Computed values

formula	space group	case	experiment	method	remark	result
Hg7S5Te2	R3m	-	-	Stillinger-Weber (force field)	-	B0 58 GPa
ordered Hg0.8Zn0.2S	I-4m2	-	-	DFT (r2SCAN)	-	lowest Γ-point phonon frequency excluding acoustic modes (imaginary reported as negative) 13.73 1/cm
NaSbSe2	R-3m	-	NaSbSe2 (Fm-3m): band gap = 1.3 eV (298 K, approximate)	WC	-	calculated min. direct gap 0.880 eV
MoSbBi	I4/mmm	at 2 GPa	-	vdW-DF-cx	doubtful	N(E) within ~0.2 eV of EF 0.580 states/eV per atom